We ran r2SCAN+U on MnCrV4O12 (P1) and found that its largest spin magnetic moment in an atom-centered sphere is 4.03 μ_B.

When La$_{2}$PtGa$_{10}$ (I4/mmm) is calculated with r²SCAN, the mean Bader basin volume V$_{Bader}$ of La is 23.2 Å^3, the mean Bader basin volume V$_{Bader}$ of Pt is 23.2 Å^3 and the mean Bader basin volume V$_{Bader}$ of Ga is 18.5 Å^3.

When LiAgFeBr5 (C2/c) is calculated with HSE, the theoretical band gap E$_{g}$ is 2.5 eV.

We ran r²SCAN on La$_{2}$Pt$_{2}$Cu (C2/m) and found that its d$_{NN}$(Pt–Cu) is 2.51 Å and its d$_{NN}$(La–Pt) is 3.01 Å.

When MnTi$_{3}$Te$_{6}$ (R$\bar{3}$) is calculated with r²SCAN, the magnetization is 0.13 T and the DOS spin polarization at E$_{F}$ is -84 %.

When IrInGe (Pnma) is calculated with r²SCAN, the mean imaginary dielectric constant ε₂ due to interband transitions at wavelengths of 800 to 2500 nm is 37.

We ran r²SCAN on Am$_{2}$CrGa$_{6}$ (Fm$\bar{3}$m) and found that its Ga 4s PDOS per atom integrated over occupied states is 1.0, its E$_{F}$-referenced center of mass of the occupied Ga 4s partial DOS is -6.01 eV, its Ga 4p PDOS per atom integrated over occupied states is 2.0 and its E$_{F}$-referenced center of mass of the occupied Ga 4p partial DOS is -2.76 eV.

When Hf$_{2}$Zn$_{3}$Ga$_{3}$ (Pmmm) is calculated with r²SCAN, the mean net atomic charge of Hf from Bader analysis is 1.32 e, the mean net atomic charge of Zn from Bader analysis is -0.33 e and the mean net atomic charge of Ga from Bader analysis is -0.54 e.